Simulation summary

monoclinic Al1 Ca2 Mo1 O6(001) (#14), terminated by 2 O, with AlMo beneath, from the bulk band edges; r2SCAN+U; electron affinity (EA) 3.87 eV